Computed values

formula; symmetry; functional; mean density of states in a window of roughly ±0.4 eV centred on EF [states/eV per atom]; Voigt–Reuss–Hill shear modulus [GPa]; Hill-averaged Young's modulus [GPa]; Poisson's ratio (Hill); polycrystalline longitudinal sound velocity [km/s]; vt (polycrystal) [km/s]
VB; Pnma, No. 62; r2SCAN; 0.278; 250.7; 582.3; 0.161; 10.44; 6.632